- monoclinic ZrO2 [P21/c], Nb_Zr–F_i pair, charge -1, spin 1/2, about C1 symmetry, nucleus: O with 1 Nb at 1.99 Å and 2 Zr at 2.07 to 2.08 Å, 1.99 Å from the atom with the most spin: DD-PBE0 on HSE06 geometries isotropic ¹⁷O hyperfine constant A_iso 3.77 MHz, ¹⁷O dipolar hyperfine coupling T (A∥ = a_iso + 2T) -3.87 MHz, oxygen-17 quadrupole coupling constant (QCC) 2.15 MHz, Voronoi spin population of the atom 0.034 electrons
- monoclinic HfO2 [P21/c], Ti_Hf–N_i pair, charge 0, spin 1/2, about C1 symmetry, nucleus: O with 3 Hf at 2.05 to 2.09 Å, 3.17 Å from the atom with the most spin: DD-PBE0 on HSE06 geometries (remark: this charge is never the stable one) isotropic ¹⁷O hyperfine constant A_iso -8.17 MHz, ¹⁷O dipolar hyperfine coupling T (A∥ = a_iso + 2T) -4.67 MHz, oxygen-17 quadrupole coupling constant (QCC) -1.21 MHz, Voronoi spin population of the atom 0.025 electrons
- corundum (Al2O3), Ca_Al–Hf_Al pair, charge -1, spin 1/2, about C3 symmetry, nucleus: O with 4 Al at 1.86 to 1.98 Å, 3.41 Å from the atom with the most spin, mean of 3 alike: r2SCAN on HSE06 geometries (remark: in a test radical the isotropic part was over 25% off the all-electron value) isotropic ¹⁷O hyperfine constant A_iso -10.5 MHz, ¹⁷O dipolar hyperfine coupling T (A∥ = a_iso + 2T) -1.13 MHz
- beta-Ga2O3 [C2/m], Sn_Ga–V_Ga pair, charge -1, spin 1/2, on the Ga site with 4 O at a mean 1.84 Å and the Ga site with 4 O at a mean 1.84 Å, about Cs symmetry, nucleus: O with 2 Ga at 1.98 to 1.99 Å, with the most spin: HSE06 (remark: this charge is never the stable one) isotropic ¹⁷O hyperfine constant A_iso -45.8 MHz, ¹⁷O dipolar hyperfine coupling T (A∥ = a_iso + 2T) -135 MHz, oxygen-17 quadrupole coupling constant (QCC) -14.7 MHz, asymmetry parameter of the electric-field-gradient (EFG) tensor 0.29, Voronoi spin population of the atom 0.934 electrons, site-projected net spin of s character (PAW sphere) 0.013 electrons
- ZrHfO4 [Pc], F_O–Sr_Hf pair, polar orthorhombic phase, Hf and Zr in alternate (001) planes, charge 0, spin 1/2, on the O site with 2 Hf and 1 Zr at a mean 2.11 Å, about C1 symmetry, nucleus: O with 2 Hf at 2.12 to 2.19 Å, 1 O at 2.26 Å and 1 Zr at 2.26 Å, with the most spin: DD-PBE0 on HSE06 geometries (remark: this charge is never the stable one; the defect's images may have set the spin's place) isotropic ¹⁷O hyperfine constant A_iso -54.7 MHz, ¹⁷O dipolar hyperfine coupling T (A∥ = a_iso + 2T) -80.6 MHz, oxygen-17 quadrupole coupling constant (QCC) -7.45 MHz, Voronoi spin population of the atom 0.502 electrons